First-principles data

formula & case & functional & remark & transition-state destabilisation relative to the clean surface, both energies referenced to the gas (positive = less stable) [eV] \\
\hline
reaction Ru(cymene)(chd)* + O* → Ru(cyclo[CH2CHCHCHCHCH])(cymene)* + OH* on Ru(0001) precovered with 5.0 O per nm² & 1.59 nm² cell, chd: 1,3-cyclohexadiene, cymene: p-cymene & rev-vdW-DF2 & this method missed its lab check on clean surfaces' barriers; the clean surface's cell may differ in width & 0.29 \\
decomposition of surface-bound CCO to surface-bound C2 and O on Mo(321) already carrying 18.9 O adatoms per nm² & lateral cell area: 1.11 nm² & RPBE//rev-vdW-DF2 & the layer has a lower arrangement that the search missed; the barrier may be too high, as the path starts above the reactants' lowest state; the surface itself rearranges; counts from the reactant's rearranged layer; the top may be too high, as its layer is in a higher form than the reactant's; may include a further rebuilding of the surface & 7.50 \\